{"formula": "baddeleyite (zirconium oxide)", "case": "Fe_Zr, charge +1, spin 5/2, about C1 symmetry, nucleus: O with 1 Fe at 1.97 Å and 3 Zr at 2.21 to 2.36 Å, 1.97 Å from the atom with the most spin", "xc": "DD-PBE0 on HSE06 geometries", "¹⁷O A_iso [MHz]": -2.88, "A_dip(¹⁷O) (A∥ = A_iso + 2A_dip) [MHz]": 1.41, "¹⁷O nuclear quadrupole coupling e²Qq/h [MHz]": -3.99, "spin-up minus spin-down electron count in the atom's Voronoi cell [electrons]": 0.009}